Computed values

Crystal	Symmetry	System	Method	Electronic density of states near the Fermi level (within about 0.2 eV) [states/eV per atom]	Energy relative to the unstrained structure [meV atom⁻¹]	Uniaxial stress (tension positive) [GPa]
PtInSi	P4/nmm	+1.5% uniaxial strain along [110]	r²SCAN	0.301	1.144	1.161